Computed values

monoclinic Au5Cu2Sr4 [P2/m, #10] was studied in DFT (r2SCAN), where its optical reflectivity R at 450 nm equals 46 %, its optical reflectivity R at 550 nm equals 49 %, its optical reflectivity R at 633 nm equals 49 % and its optical reflectivity R at 650 nm equals 49 %. trigonal CrSe2 (chromium diselenide) [P-3m1, #164] was studied in r2SCAN+rVV10, where its optical reflectivity R at 450 nm equals 37 %, its optical reflectivity R at 550 nm equals 32 %, its optical reflectivity R at 633 nm equals 28 % and its optical reflectivity R at 650 nm equals 28 %.